Simulation summary

Compound, Space group, System, Theory, Result
Heusler CuAuZn2, Fm-3m, "(111) surface, ending in half a plane of Cu over Zn", DFT (r2SCAN), outward relaxation of surface Cu atoms relative to the slab center -0.42 angstrom
Sc3GaC, "Pm-3m, No. 221", "(110) facet, terminated by half a layer of Sc over ScGaC", DFT (r2SCAN), outward relaxation of surface Sc atoms relative to the slab center -0.46 angstrom
Cu2GaCrO4, "P-3m1, No. 164", "(10-10) facet, terminated by CuO2 over GaCr", r²SCAN+U, outward relaxation of surface O atoms relative to the slab center -0.05 angstrom; outward relaxation of surface Cu atoms relative to the slab center -0.11 angstrom
Sb2AsS2, "C2/m, No. 12", "(20-1) facet, terminated by Sb over SbAsS", r²SCAN+rVV10, outward relaxation of surface Sb atoms relative to the slab center -0.06 angstrom
KNH2SO3, Pbcm, "(100) surface, ending in O over S", DFT (r2SCAN), outward relaxation of surface O atoms relative to the slab center -0.04 angstrom
YWO4, "Cmmm, No. 65", "(131) facet, terminated by O over YWO2", r²SCAN+U, outward relaxation of surface O atoms relative to the slab center 0.27 angstrom
δ-Y2S3, P21/m, "(10-2) surface, ending in S over S and 2 S", DFT (r2SCAN), outward relaxation of surface S atoms relative to the slab center -0.34 angstrom
DyRu2SiC, "Cmcm, No. 63", "(100) facet, terminated by DyRu2SiC over DyRu2SiC", DFT (r2SCAN), outward relaxation of surface Dy atoms relative to the slab center -0.30 angstrom; outward relaxation of surface Ru atoms relative to the slab center -0.02 angstrom; outward relaxation of surface Si atoms relative to the slab center -0.01 angstrom; outward relaxation of surface C atoms relative to the slab center 0.02 angstrom
SrNi2Sb2, I4/mmm, "(001) surface, ending in half a plane of Sr over Sb", DFT (r2SCAN), outward relaxation of surface Sr atoms relative to the slab center -0.39 angstrom
ordered Hf0.5Ti0.5N, "R-3m, No. 166", "(10-11) facet, terminated by half a layer of Ti over N", DFT (r2SCAN), outward relaxation of surface Ti atoms relative to the slab center -0.33 angstrom
Ca2Cu2Al3, "C2/m, No. 12", "(010) facet, terminated by Ca2Cu2Al3 over Ca2Cu2Al3", DFT (r2SCAN), outward relaxation of surface Ca atoms relative to the slab center 0.23 angstrom; outward relaxation of surface Cu atoms relative to the slab center -0.14 angstrom; outward relaxation of surface Al atoms relative to the slab center -0.03 angstrom
BiOSe, "I4/mmm, No. 139", "(101) facet, terminated by Bi over O", DFT (r2SCAN), outward relaxation of surface Bi atoms relative to the slab center -0.23 angstrom